DFT results

AlCa$_{3}$O in #221, iron substitutional on aluminum, 25% Fe
functional: DFT-LDA
density of states within about 0.4 eV of the Fermi level: 0.782 states/eV per atom
spin polarisation near the Fermi level: -31.90 %
net spin moment of the cell: 2.515 μB
largest spin moment on one atom: 2.689 μB

Ag$_{4}$Al$_{8}$CaSi in #99, neutral antisite silicon on the silver sublattice (site 4 of 4), 28-atom cell
functional: HSE
density of states within about 0.4 eV of the Fermi level: 0.235 states/eV per atom

Y8SiSe3S4 in R-3m, neutral S vacancy (site 1 of 2), 32-atom cell
functional: GGA-PBEsol
density of states within about 0.4 eV of the Fermi level: 0.387 states/eV per atom

Ag$_{2}$MgZn in #123
functional: HSEsol+SOC
density of states within about 0.4 eV of the Fermi level: 0.231 states/eV per atom

TaRu3 in Pm-3m
functional: GAM
density of states within about 0.4 eV of the Fermi level: 1.202 states/eV per atom

Nb$_{13}$Rh$_{3}$ in #38, silver substitutional on rhodium (next to 12 Nb and 2 Rh), 1 in 6
functional: GGA-PBEsol
density of states within about 0.4 eV of the Fermi level: 0.841 states/eV per atom

La2Pt2Ge3 in P21/m, K substituting for La (9-fold site), 1 in 8
functional: GGA-PBEsol
density of states within about 0.4 eV of the Fermi level: 0.406 states/eV per atom

Al$_{2}$CuYZn in #107, neutral interstitial yttrium, 25-atom cell
functional: TM
remark: doubtful: the average over energy may be far from the value at the Fermi level itself, and can even change the other way
density of states within about 0.4 eV of the Fermi level: 0.380 states/eV per atom

GaSiTi$_{6}$ in #187, germanium substitutional on silicon, 1 in 6
functional: HSE
density of states within about 0.4 eV of the Fermi level: 0.519 states/eV per atom

C$_{5}$Si$_{2}$TiW$_{2}$ in #160, germanium substitutional on carbon (site 3 of 5), 1 in 20
functional: HSE
density of states within about 0.4 eV of the Fermi level: 0.284 states/eV per atom

AgIn$_{12}$Mg$_{3}$ in #123, neutral antisite silver on the magnesium sublattice (site 2 of 2), 32-atom cell
functional: r²SCAN
density of states within about 0.4 eV of the Fermi level: 0.395 states/eV per atom

Cu2PbS2Se in Cm
functional: GGA-PBEsol
density of states within about 0.4 eV of the Fermi level: 0.592 states/eV per atom